* monoclinic HfO₂ in No. 14, As_O defect, O site with Hf coordination number 4 and average bond distance 2.20 Å, supercell moment 0 μB for charge +3, 1 μB for charge +2, metastable atomic arrangement for charge +2: DD-r2SCAN (remark: it has rearranged away from the named sites; one charge is never the lowest (negative U); the host also self-traps holes; such values missed their lab check) vertical emission energy if radiative (hole capture at charge +2) 2.15 eV, vertical photoionization energy (hole release from charge +3) 5.80 eV
* β-Si3N4 in P63/m, interstitial Ag, net spin 1 μB at charge 0 and 0 μB at charge -1: HSE (remark: such energies were too low in their lab check) vertical emission energy if radiative (electron capture at charge 0) 0.28 eV, vertical photoionization energy (electron release from charge -1) 2.14 eV, vertical emission energy if radiative (hole capture at charge -1) 3.62 eV, vertical photoionization energy (hole release from charge 0) 5.49 eV
* 4H-SiC in No. 186, V_C defect, quasi-cubic C site, spin moment 0 μB in charge state +2 and 1 μB in charge state +1: DD-r2SCAN (remark: such values missed their lab check) vertical emission energy if radiative (electron capture at charge +2) 1.19 eV, vertical photoionization energy (electron release from charge +1) 2.38 eV, vertical emission energy if radiative (hole capture at charge +1) 1.13 eV, vertical photoionization energy (hole release from charge +2) 2.31 eV
* hexagonal GaN, V_N-Li_Ga pair, μ_tot(q = 0) = 1 μB, μ_tot(q = -1) = 0 μB, q = -1 in a metastable atomic configuration: HISS (remark: one charge is never the lowest (negative U); such values missed their lab check) vertical emission energy if radiative (electron capture at charge 0) 1.24 eV, vertical photoionization energy (electron release from charge -1) 3.40 eV, vertical emission energy if radiative (hole capture at charge -1) 0.66 eV, vertical photoionization energy (hole release from charge 0) 2.82 eV
* diamond cubic Si in No. 227, Cu_Si defect, total magnetic moment 1 μB for q = 0 and 0 μB for q = -1: DD-r2SCAN (remark: the spin is unsure; a lower electronic state was found; such values missed their lab check) vertical emission energy if radiative (electron capture at charge 0) 0.46 eV, vertical photoionization energy (electron release from charge -1) 0.81 eV, vertical emission energy if radiative (hole capture at charge -1) 0.34 eV, vertical photoionization energy (hole release from charge 0) 0.68 eV